DFT results

Si35C33O2 (P1), middle impurity pair; r²SCAN; minimum O–O separation: 4.136 Å